Computed values

formula  symmetry  case  theory  result
BaO7Pd3  R-3  -  r2SCAN+rVV10  weighted surface energy of the Wulff shape 0.86 J/m^2; area fraction of the dominant facet family in the Wulff shape 50 %; flatness of the minimum-surface-energy crystal shape 2.73; elongation of the equilibrium crystal shape 1; sphericity of the equilibrium crystal shape 0.79; energy of formation for a particle 5 nanometres in size -0.889 eV atom⁻¹
rhombohedral BaTiO3  R3m  (11-20) surface  r²SCAN  E_surf 1.16 J/m^2
In32PbS31Sn8  P1  -  HSEsol  ΔE_f -0.56 eV atom⁻¹
BaNbReO7  P21  -  r²SCAN  density 5.45 g cm⁻³; decomposition energy (negative if stable) 66 meV per atom; cohesive energy of the solid 6.14 eV atom⁻¹